First-principles data

According to HISS+SOC, CoIrGeSi [Pmn21] has a density of states within about 0.2 eV of the Fermi level of 0.046 states/eV per atom.
According to PBEsol+SOC, TaAu4 [I4/m] has a density of states within about 0.2 eV of the Fermi level of 0.717 states/eV per atom.